Formula	Symmetry	lab value	Functional	Result
tetragonal MoC	I4₁md	MoC (phase not stated): linear thermal expansion coefficient 5.7 10⁻⁶/K (293 to 1273 K)	r2SCAN	r2SCAN full-QHA average linear CTE at 300 K 4.0 ×10⁻⁶ K⁻¹; absolute ratio of negative- to positive-Grüneisen mode contributions to thermal expansion at 300 K, calculated with r²SCAN 0.00 %
Cu4PdO5	P42/m	-	r2SCAN	r2SCAN full-QHA average linear CTE at 300 K 5.4 ×10⁻⁶ K⁻¹; absolute ratio of negative- to positive-Grüneisen mode contributions to thermal expansion at 300 K, calculated with r²SCAN 7 %; r²SCAN coefficient of thermal expansion along the direction of lowest expansion at 300 K 3.6 ×10⁻⁶ K⁻¹; highest linear thermal expansivity over all directions at 300 K from r2SCAN 6.2 ×10⁻⁶ K⁻¹
rhombohedral BeWN₂	R3m	-	r2SCAN	r2SCAN full-QHA average linear CTE at 300 K 5.0 ×10⁻⁶ K⁻¹; absolute ratio of negative- to positive-Grüneisen mode contributions to thermal expansion at 300 K, calculated with r²SCAN 0.00 %
Al4TaNb3O16	P2	-	r2SCAN	r2SCAN full-QHA average linear CTE at 300 K 5.9 ×10⁻⁶ K⁻¹; absolute ratio of negative- to positive-Grüneisen mode contributions to thermal expansion at 300 K, calculated with r²SCAN 0.00 %
Ba2OsO3N	Cmcm	-	r2SCAN	r2SCAN full-QHA average linear CTE at 300 K 10.2 ×10⁻⁶ K⁻¹; absolute ratio of negative- to positive-Grüneisen mode contributions to thermal expansion at 300 K, calculated with r²SCAN 0.00 %
monoclinic Mg₂NbN₃	Cc	-	r2SCAN	r2SCAN full-QHA average linear CTE at 300 K 9.0 ×10⁻⁶ K⁻¹; absolute ratio of negative- to positive-Grüneisen mode contributions to thermal expansion at 300 K, calculated with r²SCAN 1 %